Computed values

| compound | space group | system | theory | remark | result |
|---|---|---|---|---|---|
| reaction 1/2 [RhCl(PF3)2]2(g) + 1/4 CH3OH(g) → Rh(s) + 2 PF3(g) + 1/4 CO(g) + HCl(g) | - | - | RPBE//rev-vdW-DF2 | this method missed its lab check, putting depositions too far uphill | reaction energy without zero-point or thermal corrections 1.27 eV; ΔG at 200 °C with each gas at 1 bar -0.83 eV; ΔG at 300 °C with each gas at 1 bar -1.22 eV; ΔG at 400 °C with each gas at 1 bar -1.59 eV |
| amorphous InGaZnO4 with 6.9 OH per nm² | - | reaction O-WCl4* + H2O → O-WCl3(OH)* + HCl (co-reactant's ligand exchange; following O-H* + WCl5 → O-WCl4* + HCl; the grafted W is bonded to one O and one OH of the surface), 1.16 nm² cell | r²SCAN+rVV10 | this method missed its lab check on barriers; a higher saddle may lie on the way; a lower path may exist; charge probably enters the slab's conduction band, so it's sensitive to the k-mesh and method; one patch of a glass that a learned potential made; other bonds change too; the barrier may be largely the molecule's release from another site; the reference surface relaxed to a lower form; the starting fragment isn't quite the equation's | Ea,overall incl. desorption (largest energy increase from any state to a later one) 1.53 eV |
| Ir(CH2CHCH2)(CO)3 on O/Ir(211) at an O precoverage of 7.7 atoms/nm² | - | slab area 1.82 × 10⁻¹⁴ cm² per cell | rev-vdW-DF2 | an adsorbed state may be short-lived; it may split as it lands | nearest-neighbor distance from adsorbate Ir to surface Ir 2.72 Å; shortest adsorbate-to-substrate C–Ir bond distance 1.98 Å; maximum C-C bond length within the adsorbate 1.48 Å; r_max(Ir–C), adsorbate-internal bonds 2.20 Å; r_max(C–O), adsorbate-internal bonds 1.18 Å |
| *Ti(CH3)Cl3 + *SiH3 → *Ti(CH3)Cl2 + *SiH3Cl on the mixed Si/Ti-terminated Ti5Si3(0001) surface | - | - | r²SCAN+rVV10//rev-vdW-DF2 | this method puts whole depositions too far uphill; run without spin, with rev-vdW-DF2's change with spin added; the program warned about an electronic state | reaction energy with each species adsorbed separately -0.41 eV |
| near-interface trivalent silicon (two Si back bonds, one O back bond), HfO2 on Si(001) | - | 0.4 Å into the Si from interface 1, the upper (001) face of Si against HfO2, total charge 0, reaction: Si• + HCl → Si-Cl + H | RPBE | one path at one site in one model; the released atom ends up bonded, not free; the start was held apart, and is no minimum; the path dips below its end; the products have a lower arrangement; not checked against measurements | reaction energy -0.67 eV |
| WC | P-6m2 | Br trapped at a vacancy of C, Br next to 6 W and 8 C, including the vacancy's formation, Br taken from HBr with release of H2, removed C referred to the pure element | PBEsol on rescaled r²SCAN geometries | not checked against measurements | solution energy E_sol excluding zero-point energy 5.96 eV; dissolution energy with r2SCAN zero-point correction 5.99 eV |
| decomposition of adsorbed Ru(cyclo[C(CHCH3)CHCHCHCHCH])(1,3-cyclohexadiene) to adsorbed Ru(1,3-cyclohexadiene) and adsorbed cyclo[C(CHCH3)CHCHCHCHCH] on the (0001) surface of ruthenium | - | chd: 1,3-cyclohexadiene | rev-vdW-DF2 | the barrier may be too low, as DFT didn't follow the whole path | TS Ru···C distance (bond cleavage) 2.83 Å; rigid-slab imaginary frequency at the first-order saddle point, given as a positive number 35 cm-1; net adsorbate charge at the transition state from Bader analysis -0.67 e; ZPE(TS) − ZPE(reactant state) 0.01 eV |
| hydroxylated anatase TiO2(001), OH_t density = 4.7 nm⁻² (t = terminal) | - | reaction OH* + MeSO3H → O3SMe* + H2O (surface group's replacement), slab model with a 1.28 nm² lateral cell | r²SCAN+rVV10 | not checked against measurements; a higher saddle may lie on the way; the saddle covers only a later part of the step; the saddle covers only part of the step | activation energy of the reverse reaction starting from the adsorbed products 0.10 eV |
| CoSi2 | Fm-3m | Ar trapped at a vacancy of Co | r²SCAN+rVV10 on rescaled r²SCAN geometries | not checked against measurements | log₁₀(N_vac/N_host) for a trapped Ar fraction of 0.5 at T = 100 °C -21.5; log₁₀(N_vac/N_host) for a trapped Ar fraction of 0.5 at T = 400 °C -11.8; log₁₀(N_vac/N_host) for a trapped Ar fraction of 0.5 at T = 800 °C -7.2 |
| monoclinic HfO2 | - | defect pair of a Mg-on-Hf substitution and a Si-on-Hf substitution, charge -1, spin 1/2, about C1 symmetry, nucleus: Si with 5 O at 1.67 to 1.84 Å, part of the defect, 1.72 Å from the atom with the most spin | DD-PBE0 on HSE06 geometries | this charge is never the stable one | net unpaired spin inside the atomic Voronoi polyhedron -0.003 electrons |
| bixbyite In2O3 | Ia-3 | N on O's site next to Zn on In's site, charge +2, C1 symmetry | PBEsol at r²SCAN's lattice | - | N–O bond length at the defect 1.260 Å |
| oxidative addition Pt(CH3)2(CO)2(g) + H2O(g) → PtH(CH3)2(OH)(CO)2(g) | - | - | PW6B95-D3(BJ)//ωB97X-D3(BJ) | the same calculation in ωB97M-V missed its lab check on transition metals' reaction enthalpies; the path may end in a higher isomer of the product | enthalpy change from reactants to products at 298 K 145.5 kJ/mol |
| 4H-SiC | P63mc | defect pair of an As-on-Si substitution and a Si vacancy, charge-state-specific ground-state geometry | hybrid DFT (HSE06) | the spin is unsure; not checked against measurements | lowest principal value of the force dipole tensor at defect charge q = -1, Fermi level at the top of the valence band (positive when it dilates the crystal) 4.4 eV; second-largest principal value of the elastic dipole tensor Pij at q = -1 with the Fermi level at the valence band edge (positive sign for expansion) 5.8 eV; highest principal component of the elastic dipole tensor, P_max (charge state -1, Fermi level at the valence band maximum, positive for expansion of the host) 11.2 eV |
| Nb3Al | Pm-3n | isolated 1.24 nm thick (100) slab, slab of 9 atomic layers ending in aluminum/niobium planes on both sides | DFT (r2SCAN) | magnetic here, unlike the bulk, perhaps spuriously; functionals differ widely on its moments | density of states at the Fermi level 1.04 states/(eV atom) |
| Zr | P63/mmc | Cr hopping between interstitial positions | optB86b-vdW on r²SCAN geometries | not checked against measurements | solution energy at the highest saddle point, relative to bulk Cr 2.13 eV |
| InP | F-43m | Te on P's site at the In core of the 30° Shockley partial, Burgers vector 1/6⟨112⟩, line along ⟨110⟩, glide plane (111), core structure: glide set, with its core atoms paired along the line, one defect per 16.7 Å of line | HSE06 on r²SCAN geometries | the same calculation in r2SCAN missed its lab check in Si; includes the potential of a charged line, which depends on the cell | binding energy to the dislocation in charge state +1 (positive = attractive) 0.38 eV |
| free-standing ZrO2 slab (parent phase: monoclinic P21/c, orientation: (-111), cation layers: 6) | - | bare, doped with 2 N for O and 1 O vacancy per 44 Å² cell, dopants in the second cation layer | one-shot HSE06 on r²SCAN+rVV10 orbitals and geometries | not checked against measurements; includes a move of the O vacancy to the surface; the k-mesh can miss a band edge | ionization energy of the surface near the dopants 6.93 eV; electron affinity of the surface near the dopants 2.06 eV; χ (surface far from the dopants) 2.52 eV; computed bandgap energy (counting any surface states) 4.87 eV |
| Mg3CdTe4 | P-43m | As-on-Te substitution, chemically ordered alloy | r²SCAN+rVV10 with HSE06 band edges + a polaron self-interaction correction | spin-orbit coupling matters here, and is left out; the host's gap may be too narrow; this method missed its lab check | E(0/1-) - E_VBM 0.87 eV; E_CBM - E(0/1-) 1.89 eV |
| hydroxylated β-Ga2O3(010), with 5.8 terminal OH and 5.8 bridging OH per nm² | - | surface Ga atom (bonded to 4 O, and to O of the adsorbate; 1.9 Å below the adsorbate-free surface's top heavy atom) beside reacted atomic O (turned into HO2 (with OH from the slab, on Ga)), coverage 0.73 per nm² | r²SCAN+rVV10 | other products may be lower | min. Ga-O bond distance 1.87 Å; distance from Ga to its farthest bonded O neighbor 2.02 Å; Ga–O bond length to the adsorbate 1.88 Å |
| Nb2N | P-31m | vanadium hopping between interstitial positions | DFT (r2SCAN) | - | q_Bader(V) at the transition state 0.07 e; μ(V) at the transition state 0 μB; relaxation volume ΔV_rel at the transition state 15.3 Å³; shortest V-N interatomic distance at the saddle point 2.16 Å; shortest V-Nb interatomic distance at the saddle point 2.19 Å |
| bare Mo(110) surface | - | C atom (bonded to 3 H and C; one of 12 alike) of intact adsorbed Hf(OtBu)4, 0.65 nm⁻² coverage | r²SCAN+rVV10 | - | min. C-H bond distance 1.09 Å; distance from C to its farthest bonded H neighbor 1.10 Å; d_C-C 1.52 Å; height relative to the topmost heavy atom of the surface before adsorption 3.4 Å |
| clean alpha-Al2O3 (1-102) | - | ordered monolayer of the phosphonic acid C10H6F17O3P (R-PO(OH)2 → RPO3H* + H*, R = 1H,1H,2H,2H-perfluorodecyl, H* on a surface anion) | r²SCAN+rVV10 on rev-vdW-DF2 geometries | this kind of calculation missed its lab check; at one density or more, protons moved, so the layer isn't quite the equation's product | packing density with the lowest energy per molecule among 2.05, 2.74 and 3.08 3.08 molecules/nm² |
| β-Si3N4(10-10) with 4.5 × 10¹⁴ NH2/cm² and 4.5 × 10¹⁴ NH/cm² | - | etch step (*N)2SiF2 + HF(g) → (*N)SiF3 + *NH (HF breaking the Si-N back bond, with a neighbouring group of the surface as the proton's relay; once the site has reacted with 1 HF), simulation box with 1.32 nm² in-plane area | rev-vdW-DF2//r²SCAN+rVV10 | not checked against measurements | ΔE_ads prior to reaction (< 0 when bound) -0.89 eV; reaction energy ΔEr (product relative to isolated reactants) -0.93 eV |
| monocation [Cr(H3SiO4)(OH)(H2O)4]⁺ in water solution | - | octahedral, quartet, ligand bound by 1 O, protonated at O ×3; ligand, in any protonation state: silicate | B3LYP-D4/C-PCM with no outer waters | - | bond length r(O-H) at the H bearing the most positive charge 0.973 Å; zero point energy EZP 425.9 kJ/mol; co-ordination number of the chromium centre 6 |